First-principles data

compound & space group & system & method & remark & result \\
\hline
AlH(EtCp) adsorbed on Al-terminated RuAl(100) & - & - & RPBE//rev-vdW-DF2 & the same calculation in rev-vdW-DF2 missed its lab check & ΔEf (vs. Al(s), CH4(g), H2(g)) 7.96 eV \\
single Mo adatom on one-layer WS2 & - & unreacted with the surface & rev-vdW-DF2 & the same calculation in r2SCAN+rVV10 missed its lab check & E_bind vs. free atom (> 0 if bound) 1.01 eV \\
amorphous HfO2 surface with an OH density of 6.7 nm⁻² & - & reaction OH* + SiMe3(NHSiMe3) → hmds* + H2O (SiMe3(NHSiMe3) = hexamethyldisilazane), 1.19 nm² supercell & ωB97M-V//r2SCAN+rVV10 & r2SCAN+rVV10 missed its lab check on barriers; one patch of a glass that a learned potential made & energy barrier with respect to the adsorbed state 1.17 eV; ΔETS (vs. separated reactants) 0.03 eV \\
amorphous SiO2 surface with an OH density of 4.1 nm⁻² & - & reaction O-[C5H13O2Si]* + HfCp2Me2 → O-Hf(C5H5)2Me* + [C5H13O2Si]Me (HfCp2Me2 = bis(cyclopentadienyl)dimethylhafnium) at a full inhibitor layer of trimethoxy(propyl)silane (bound by Si(nPr)(OMe)3 + H* → SiC5H13O2* + CH4O; 2.8 per nm²), 1.45 nm² slab cell, gas phase at 10 Pa & transition-state theory on rev-vdW-DF2//r2SCAN+rVV10 & not checked against measurements; from a constrained structure, not a true saddle; one patch of a glass that a learned potential made; the final products' energy is unknown; the slab has a lower form; with estimated vibrations & log10(net TOF / s⁻¹) at 150 °C, without competing reactions -35.9; log10(net TOF / s⁻¹) at 250 °C, without competing reactions -29.4; log10(net TOF / s⁻¹) at 350 °C, without competing reactions -25.0 \\
Cu_3 on clean W-terminated WC(0001) & - & unreacted with the surface & DFT (PBEsol) & the same calculation in r2SCAN+rVV10 missed its lab check; the heaped form may be barely stable, or a saddle & energy of the heaped or upright form less the flat-lying form 1.70 eV \\
hydroxylated α-Al2O3(0001) surface with 15.3 bridging OH groups per nm² & - & B atom (bonded to 3 Cl, and to O of the surface) of intact adsorbed BCl3, θ = 0.73 nm⁻² & HSE06 ΔSCF on r2SCAN+rVV10 geometries & not checked against measurements; a bond of the surface opens & B 1s core-level shift with respect to B bound to 3 Cl atoms in gaseous BCl3 -2.67 eV \\
the reaction CHCHC* → C2H2* + C* on Si-terminated hexagonal MoSi2(10-11) & - & - & harmonic transition-state theory on RPBE//rev-vdW-DF2 & the saddle has no imaginary mode on a rigid slab; the barrier may be too low, as DFT didn't follow the whole path & log10 of the forward rate constant in s⁻¹ at 200 °C -5.2; log10 of the forward rate constant in s⁻¹ at 300 °C -1.9; log10 of the forward rate constant in s⁻¹ at 400 °C 0.4; log10 of the reverse reaction rate per site in s⁻¹ at unit coverages and 300 °C -1.0 \\
InGaZnO4 & P2/m & Al on Ga's site next to Zn on Ga's site, Ga and Zn ordered in rows, charge 0, spin 1/2, about Cs symmetry, nucleus: Ga with 5 O at 1.88 to 2.19 Å, 4.06 Å from the atom with the most spin, mean of 2 alike & PBEsol on HSE06 geometries & - & nuclear quadrupole coupling constant (NQCC) of gallium-69 10.3 MHz; Voronoi spin population of the atom 0.000 electrons \\